Simulation summary

1. Li2AgBiSe3 (space group Cc): r²SCAN+rVV10 formation energy from the elements -0.7 eV atom⁻¹
2. Rb₃ReN₃ (space group C2/m): hybrid DFT (HSE06) calculated bandgap 2.3 eV